Computed values

Compound, Functional, Nearest neighbours (Mg–Se) [Å]
NiAs-type MgSe, DFT (r2SCAN), 2.74